amorphous InGaZnO4 (cooled at 3 K/ps), Ga atom (neighbours O at 1.79, 1.84, 1.87 and 1.89 Å; nearest metal Zn at 2.90 Å; 4.47 Å from the defect) at an O vacancy (charge +1; the missing O was bonded to 1 Ga and 2 Zn; nearest metals Ga at 1.8 Å, Zn at 2.1 Å, Zn at 2.1 Å, Zn at 3.2 Å and Zn at 3.5 Å) by HSE06 on r²SCAN geometries (remark: a learned potential made the glass; this form is never the stable one in HSE06) → N_s↑ − N_s↓ in the atom's PAW sphere 0.003 electrons, spin-up minus spin-down p occupancy of the atom's PAW sphere 0.004 electrons, d-orbital spin population in the atom's PAW sphere 0.001 electrons